Calculated properties

Crystal	Symmetry	Case	Theory	Calculated bandgap energy [eV]	lab value
wurtzite CdS	-	uniaxial strain ∥ [1$\bar{1}$00]: -1%	mBJ	2.7	unstrained CdS (P63mc): band gap 2.4 eV (bulk)
Ba$_{2}$N$_{2}$F	C2/c, monoclinic	+2% biaxial strain parallel to (001)	rev-vdW-DF2	0.0	-
TaLaBa$_{2}$O$_{6}$	C2/m, monoclinic	under an applied pressure of 5 GPa	HSE06	5.2	-
CsAgPo	P4/nmm	-	r2SCAN+SOC	0.2	-
Pb$_{2}$CsF$_{5}$	I4/mmm, tetragonal	uniaxial strain ∥ [100]: -1.6%	optB86b-vdW	3.7	-
Pd$_{2}$PtSc	P4/mmm, tetragonal	under an applied pressure of 10 GPa	PBEsol	0.0	-
AlB$_{3}$N$_{4}$	Cm, monoclinic	uniaxial strain ∥ [100]: +1.6%	RS-DDH	4.3	-
NaCsO	P4/nmm, tetragonal	-	GW (G0W0@HSE06)	3.1	-